DFT results

Formula & Functional & Remark & std. dev. of the charge-state transition level ε(+2/0) over sites [eV] & Standard deviation of the (+2/0) charge transition level over sites, after any downhill hop in each charge state [eV] & Site-to-site standard deviation of the ε(+2/0) charge-transition level, both charge states at the same site [eV] \\
\hline
V_O in a-In-Ga-Zn-O (In:Ga:Zn = 4:1:1) & HISS & a learned potential made the glass; not checked against measurements; leaves out sites that trap nothing; some of its traps are shallow in r2SCAN, and may ionise in a larger cell & 0.37 & 0.35 & 0.36 \\